First-principles data

Within harmonic transition-state theory on RPBE//rev-vdW-DF2, the reaction H2* + F* → HF* + H* on Si-terminated C54-TiSi2(111) (remark: DFT didn't follow the whole path) is found to have a log₁₀(k_1/s⁻¹), forward step, per site with θ = 1 for each adsorbed reactant, T = 200 °C of -4.1, a log₁₀(k_1/s⁻¹), forward step, per site with θ = 1 for each adsorbed reactant, T = 300 °C of -1.8, a log₁₀(k_1/s⁻¹), forward step, per site with θ = 1 for each adsorbed reactant, T = 400 °C of -0.2 and a common logarithm of the rate constant of the back reaction in s⁻¹ per site, at 300 °C and unit coverages of 7.9. Within r2SCAN+rVV10, the reaction OH* + aniline → NHPh* + H2O (surface group's replacement) on hydroxylated monoclinic ZrO₂(1̄11) with 4.5 bridging OH/nm² (1.33 nm² cell) (remark: not checked against measurements) is found to have an adsorption energy before reaction (negative if bound) of -1.43 eV. Within LAK on r2SCAN geometries, an O atom (bonded to 2 In and 2 Zn; 2.76 Å from the defect) at an O vacancy holding two H (charge 0; as two H on metals; the missing O was bonded to 3 In; nearest metals In at 2.0 Å, In at 2.3 Å, In at 2.8 Å, Zn at 3.5 Å and Zn at 3.6 Å) in non-crystalline In-Zn oxide of metal composition In:Zn = 1:5 (remark: such values missed their lab check; a learned potential made the glass) is found to have a ¹⁷O quadrupolar coupling constant C_Q of 1.41 MHz. The band of the antisymmetric C-H stretch of CH3 bonded to Si (6 modes per cell) at the reacting site after the step O-H* + SiMe3(NMe2) → O-SiMe3* + HNMe2 on amorphous Al₂O₃ surface carrying 7.2 × 10¹⁴ OH/cm² (1.1 nm² cell) was studied in r2SCAN+rVV10 (remark: such values missed their lab check in r2SCAN+rVV10; one small patch, and a learned potential made the glass; the product may have lower forms), where its lower end of the band's harmonic frequency range equals 3080 cm⁻¹ and its ω_harm (highest mode of the band) equals 3092 cm⁻¹.